Computed values

formula & symmetry & system & method & remark & result & expt. \\
\hline
Rb2TlVO4 & P21/m & - & PBE+U & - & cell volume per atom 21.6 Å3/atom & - \\
NbTaNa$_{2}$O$_{6}$ & R3 & - & SevenNet-l3i5+D3(BJ) (machine-learned potential) & - & bulk elastic modulus 120 GPa & - \\
AlInN$_{2}$ & P3m1 & - & PBEsol & - & bulk elastic modulus 162 GPa & - \\
W$_{4}$S$_{7}$Te & P3m1 & [11-20] axis strained uniaxially by -1.5% & PBE+D3(BJ) & - & cell parameter a 3.188 angstrom; cell length c 24.72 angstrom; calculated density 8.374 g/cm³; mean distance to the closest neighbouring atom 2.429 angstrom; distance from tungsten to the closest atom in its first coordination shell 2.392 angstrom; distance from W to its farthest first-shell neighbor 2.711 angstrom & - \\
MnTiPb$_{2}$O$_{6}$ & P4/mmm & ε$_{biax}$ = +1% in the (001) plane & MACE-MPA-0 (machine-learned potential) & - & energy relative to the unstrained structure 2.075 meV per atom; direction-averaged in-plane stress σ$_{ip}$ (positive for tension) 2.659 GPa & - \\
Zr$_{4}$Ge$_{3}$Sn & P3m1 & - & PET-MAD-S 1.6 (machine-learned potential) & - & elastic stiffness coefficient c$_{44}$ 45.98 GPa & - \\
NiCoRuSi$_{6}$ & I4mm & P = 6 GPa & PBEsol & - & density of states N(E) averaged over approximately E$_{F}$ ± 0.2 eV 0.339 states/eV per atom & - \\
CuSc$_{2}$SiN$_{4}$ & P-6m2 & - & PBE & doubtful: it includes the strain energy of another functional's geometry & formation energy from the elements -0.68 eV per atom & - \\
CuSbPCl & P3m1 & ε$_{biax}$ = -0.75% in the (0001) plane & PET-MAD-S 1.6+D3(BJ) (machine-learned potential) & - & energy relative to the unstrained structure 0.657 meV per atom; direction-averaged in-plane stress σ$_{ip}$ (positive for tension) -0.685 GPa & - \\
silicon-XII & - & - & PBE & - & bulk elastic modulus 80 GPa & bulk modulus 108 GPa (Si-XII (r8), pressure derivative fixed at 5, compression) \\
WTa & Cmmm & - & PBE & - & bulk elastic modulus 247 GPa & - \\
AlNiCu & Pmmm & - & PET-OMat-S (machine-learned potential) & without LO-TO splitting & ω$_{max}$(Γ) 392 cm⁻¹ & - \\
Sn$_{4}$SeTe$_{3}$ & P4/mmm & ε$_{biax}$ = -3% in the (001) plane & r2SCAN & - & direction-averaged in-plane stress σ$_{ip}$ (positive for tension) -4.793 GPa & - \\
MoWCSi & Pmm2 & (100) plane strained biaxially by +1%, remaining dimensions unchanged & PET-OMAD-S (machine-learned potential) & - & energy relative to the unstrained structure 3.869 meV per atom; direction-averaged in-plane stress σ$_{ip}$ (positive for tension) 4.650 GPa & - \\
lead tellurite & P2$_{1}$/m & under uniaxial strain of +2% in the [010] direction, other dimensions fixed & r²SCAN+rVV10 & - & average electron effective mass 1.64 m_0 & - \\
Au4In7Sb & Amm2 & at 4 GPa & PBEsol & - & cell volume per atom 22.4 Å3/atom & - \\
Ge$_{2}$Sc$_{2}$Te$_{5}$ & Cm & - & PBE & - & cell volume per atom 29.5 Å3/atom & - \\
Hf$_{2}$BiKO$_{6}$ & I-42m & - & PBE & - & hole effective mass (harmonic mean over directions) 1.496 m_0 & - \\
ZrHfInC & P-6m2 & - & PBEsol & - & cell volume per atom 17.5 Å3/atom & - \\
gadolinium oxyselenide & P-3m1 & [0001] axis strained uniaxially by +1.5% & SCAN & - & total magnetic moment per atom 2.80 μB per atom & - \\
ScMg3 & Pm-3m & on the lattice of ScIn3 & PBE & - & bulk elastic modulus 42 GPa & - \\
SbGaAs$_{2}$ & R3m & - & LDA & doubtful: the cell is unstable against strain in DFT & elastic stiffness coefficient c$_{11}$ 82.88 GPa; elastic stiffness coefficient c$_{12}$ 35.67 GPa; elastic stiffness coefficient c$_{13}$ 17.99 GPa; elastic stiffness coefficient c$_{33}$ 63.12 GPa; elastic stiffness coefficient c$_{44}$ -26.62 GPa & - \\
24R-silicon carbide & - & under uniaxial strain of +2.4% in the [1-100] direction, other dimensions fixed & Tersoff (force field) & - & energy relative to the unstrained structure 8.811 meV per atom; uniaxial stress (tension positive) 11.19 GPa & - \\
Sc4GeTe7 & P-3m1 & - & r2SCAN & - & average electron effective mass 0.67 m_0 & - \\